Simulation summary

| crystal | symmetry | system | functional | remark | result |
|---|---|---|---|---|---|
| NbOsSb | F-43m, No. 216 | - | revTPSS | doubtful: the gap is so narrow that the bands may be inverted | hole eff. mass (directional harmonic avg.) 0.524 mₑ |
| PbHg2S3 | Cc, No. 9 | - | SOGGA | - | hole eff. mass (directional harmonic avg.) 0.954 mₑ |
| MgHfIrTl | F-43m | - | PBEsol | - | hole eff. mass (directional harmonic avg.) 0.471 mₑ; Voigt–Reuss–Hill shear modulus 30.77 GPa; modulus of elasticity (Hill average) 86.16 GPa; single-crystal elastic constant C11 150.1 GPa; single-crystal elastic constant C12 140.2 GPa |
| NaIn2Br3 | Immm, No. 71 | - | r²SCAN | - | hole eff. mass (directional harmonic avg.) 0.584 mₑ |
| Ba2SrCaTe4 | P2/m, No. 10 | - | TASK | - | hole eff. mass (directional harmonic avg.) 0.464 mₑ |
| Cd3SnSeTe3 | R3m, No. 160 | - | PBEsol | - | hole eff. mass (directional harmonic avg.) 0.436 mₑ |
| K2BaMoWO8 | R3m, No. 160 | - | WC | doubtful | hole eff. mass (directional harmonic avg.) 3.889 mₑ |
| Na2Be2SbAs | P-6m2 | 1 + 1 superlattice | MS0 | - | hole eff. mass (directional harmonic avg.) 0.334 mₑ |
| HfSn2GeO8 | Cmm2 | - | optPBE-vdW | - | hole eff. mass (directional harmonic avg.) 1.690 mₑ |
| CsRbLa2O4 | P-6m2 | - | PBEsol | - | hole eff. mass (directional harmonic avg.) 1.531 mₑ; Voigt–Reuss–Hill shear modulus 31.92 GPa; modulus of elasticity (Hill average) 83.34 GPa; single-crystal elastic constant C11 154.6 GPa; single-crystal elastic constant C12 59.12 GPa |
| Mg5Se3Te2 | Imm2, No. 44 | - | TASK | - | hole eff. mass (directional harmonic avg.) 0.689 mₑ |
| CdBi2Te2Se2 | C2, No. 5 | - | r2SCAN-L | - | hole eff. mass (directional harmonic avg.) 0.547 mₑ |